Computed values

At the vdW-DF2 level, Au9 Cr1 Sc2 (P4/mmm) shows a net magnetic moment μ of 0.38 μ_B/atom.